First-principles data

PBE0-D3(BJ)//ωB97X-D3(BJ) predicts that the gas-phase ion-pair formation e⁻ + Ru(CO)4(CNMe) → Ru(CO)3(CNMe)⁻ + CO⁺ + e⁻ (CNMe: methyl isocyanide) (remark: not checked against measurements) has a thermochemical threshold at 0 K of 14.10 eV.
B2GP-PLYP-D3(BJ)//ωB97X-D3(BJ) gives the gas-phase dissociative ionization e⁻ + GaMe(iBu) → Ga(iBu)⁺ + CH3 + 2 e⁻ (remark: not checked against measurements) a thermochemical threshold at 0 K of 8.59 eV.
r2SCAN-D4//ωB97X-D3(BJ) predicts that the gas-phase dissociative ionization e⁻ + CoCl(CO) → Co(CO)⁺ + Cl + 2 e⁻ (remark: not checked against measurements) has a thermochemical threshold at 0 K of 11.97 eV.
CCSD(T)//ωB97X-D3(BJ) predicts that the gas-phase dissociative ionization e⁻ + CaMe → Ca + CH3⁺ + 2 e⁻ (remark: not checked against measurements) has a thermochemical threshold at 0 K of 11.20 eV.
CCSD(T)//ωB97X-D3(BJ) predicts that the gas-phase dissociative ionization e⁻ + SiMe2(NCO) → SiMe(NCO)⁺ + CH3 + 2 e⁻ (remark: not checked against measurements) has a thermochemical threshold at 0 K of 10.74 eV.
CCSD(T)//ωB97X-D3(BJ) gives the gas-phase dissociative electron attachment e⁻ + SeHPh → SeH + Ph⁻ (remark: not checked against measurements) a thermochemical threshold at 0 K of 2.06 eV.
CCSD(T)//ωB97X-D3(BJ) predicts that the gas-phase dissociative electron attachment e⁻ + InH3(OMe2) → InH3⁻ + Me2O (remark: not checked against measurements) has a thermochemical threshold at 0 K of 0.06 eV.
ωB97M-V//ωB97X-D3(BJ) gives the Cl-loss channel forming Hf(OH)3⁻ in DEA to gaseous HfCl(OH)3 (remark: not checked against measurements) a thermochemical threshold at 0 K of 4.97 eV.
ωB97M-V//ωB97X-D3(BJ) predicts that the gas-phase dissociative electron attachment e⁻ + MoOCl(OEt) → MoOCl⁻ + OEt (remark: not checked against measurements; a ground state's spin is unsure; a structure keeps a stray imaginary mode) has a thermochemical threshold at 0 K of 2.54 eV.
CCSD(T)//ωB97X-D3(BJ) gives the gas-phase dissociative ionization e⁻ + InHMeCl → InHMe⁺ + Cl + 2 e⁻ (remark: not checked against measurements) a thermochemical threshold at 0 K of 10.50 eV.
PBE0-D3(BJ)//ωB97X-D3(BJ) gives the loss of H⁻ from SiHCl2I on gas-phase electron attachment to leave neutral SiCl2I (remark: not checked against measurements) a thermochemical threshold at 0 K of 2.96 eV.
B2GP-PLYP-D3(BJ)//ωB97X-D3(BJ) gives the gas-phase dissociative ionization e⁻ + TiCpH2 → TiH2 + Cp⁺ + 2 e⁻ (remark: not checked against measurements) a thermochemical threshold at 0 K of 12.41 eV.
PBE0-D3(BJ)//ωB97X-D3(BJ) predicts that the EI fragmentation Ti(SH)3 + e⁻ → [SH]⁺ + Ti(SH)2 + 2e⁻ (gas phase) (remark: not checked against measurements) has a thermochemical threshold at 0 K of 13.72 eV.
r2SCAN-D4//ωB97X-D3(BJ) predicts that the gas-phase dissociative electron attachment e⁻ + SnEt2 → SnEt⁻ + C2H5 (remark: not checked against measurements) has a thermochemical threshold at 0 K of 0.83 eV.
r2SCAN-D4//ωB97X-D3(BJ) predicts that O⁻ formation from gaseous SiO2 by electron-induced ion-pair dissociation, leaving SiO⁺ (remark: not checked against measurements) has a thermochemical threshold at 0 K of 14.42 eV.
B2GP-PLYP-D3(BJ)//ωB97X-D3(BJ) predicts that the gas-phase ion-pair formation e⁻ + HNEt2 → NEt2⁺ (rearranged) + H⁻ + e⁻ (parent molecule: diethylamine) (remark: not checked against measurements) has a thermochemical threshold at 0 K of 8.43 eV.
r2SCAN-D4//ωB97X-D3(BJ) predicts that the gas-phase dissociative ionization e⁻ + SnH3(vinyl) → SnH3 + C2H3⁺ + 2 e⁻ (remark: not checked against measurements) has a thermochemical threshold at 0 K of 11.69 eV.
B2GP-PLYP-D3(BJ)//ωB97X-D3(BJ) predicts that the gas-phase dissociative ionization e⁻ + GaHEt2 → GaHEt⁺ + C2H5 + 2 e⁻ (remark: not checked against measurements) has a thermochemical threshold at 0 K of 9.23 eV.
r2SCAN-D4//ωB97X-D3(BJ) gives the gas-phase dissociative electron attachment e⁻ + AlCl3(PH3) → AlCl3⁻ + PH3 (remark: not checked against measurements) a thermochemical threshold at 0 K of -0.66 eV.
PBE0-D3(BJ)//ωB97X-D3(BJ) predicts that the gas-phase dissociative ionization e⁻ + HfCp(OMe)3 → Hf(OMe)3⁺ + Cp + 2 e⁻ (remark: not checked against measurements) has a thermochemical threshold at 0 K of 10.03 eV.
CCSD(T)//ωB97X-D3(BJ) predicts that the gas-phase dissociative electron attachment e⁻ + SiFClI2 → SiFClI⁻ + I (remark: not checked against measurements) has a thermochemical threshold at 0 K of 0.07 eV.
ωB97M-V//ωB97X-D3(BJ) predicts that the gas-phase dissociative electron attachment e⁻ + ReO3Cl → ReO2Cl⁻ + O (remark: not checked against measurements; unsure, as CCSD(T) disagrees) has a thermochemical threshold at 0 K of 3.14 eV.
r2SCAN-D4//ωB97X-D3(BJ) predicts that the gas-phase dissociative electron attachment e⁻ + SnH3(SMe) → SnH2(SMe)⁻ + H (remark: not checked against measurements) has a thermochemical threshold at 0 K of 0.77 eV.
r2SCAN-D4//ωB97X-D3(BJ) gives the Cl-loss channel forming CHBr2⁻ in DEA to gaseous CHClBr2 (remark: not checked against measurements) a thermochemical threshold at 0 K of 1.47 eV.
PBE0-D3(BJ)//ωB97X-D3(BJ) predicts that dissociative electron attachment to gas-phase Se(NH2)2 producing Se(NH2)⁻ and NH2 (remark: not checked against measurements) has a thermochemical threshold at 0 K of 1.00 eV.
PBE0-D3(BJ)//ωB97X-D3(BJ) predicts that the gas-phase dissociative ionization e⁻ + SnCl4(SMe2) → SnCl3(SMe2) + Cl⁺ + 2 e⁻ (remark: not checked against measurements) has a thermochemical threshold at 0 K of 16.29 eV.
r2SCAN-D4//ωB97X-D3(BJ) predicts that e + W(CO)3(N2) → CO + W(CO)2(N2)+ + 2e (dissociative ionization, gas phase) (remark: not checked against measurements) has a thermochemical threshold at 0 K of 10.60 eV.
r2SCAN-D4//ωB97X-D3(BJ) predicts that Cl⁻ formation from gaseous CHClBr2 by electron-induced ion-pair dissociation, leaving CHBr2⁺ (remark: not checked against measurements) has a thermochemical threshold at 0 K of 7.57 eV.
CCSD(T)//ωB97X-D3(BJ) predicts that dissociative electron attachment to gas-phase MgCl(SH) producing MgCl⁻ and SH (remark: not checked against measurements) has a thermochemical threshold at 0 K of 1.96 eV.
PBE0-D3(BJ)//ωB97X-D3(BJ) predicts that the gas-phase ion-pair formation e⁻ + Mo(NtBu)Me2 → Mo(NtBu)Me⁺ + CH3⁻ + e⁻ (remark: not checked against measurements) has a thermochemical threshold at 0 K of 8.98 eV.
PBE0-D3(BJ)//ωB97X-D3(BJ) gives the gas-phase dissociative ionization e⁻ + Zn(allyl)2 → Zn(allyl)⁺ + allyl + 2 e⁻ (remark: not checked against measurements) a thermochemical threshold at 0 K of 9.15 eV.
B2GP-PLYP-D3(BJ)//ωB97X-D3(BJ) gives the gas-phase dissociative ionization e⁻ + TeMe(vinyl) → Te(vinyl)⁺ + CH3 + 2 e⁻ (remark: not checked against measurements) a thermochemical threshold at 0 K of 10.37 eV.